Compound; Symmetry; Case; Theory; Result
Ba2Sb; I4/mmm, No. 139; -; r²SCAN; total magnetic moment per atom 0.00 Bohr magnetons per atom
Ba3OPt; P3m1, No. 156; -; r2SCAN+rVV10; atomic volume 34.2 Å3/atom
LiNOTi; P-3m1, No. 164; -; r2SCAN+rVV10; "density ρ 3.61 g/cm^3; signed distance to the hull of all other phases (positive above) 295 meV/atom; E_coh per atom 5.55 eV per atom"
AuCu3-type ThSn3; Pm-3m; (221) surface; GGA-PBE; electron work function 3.81 eV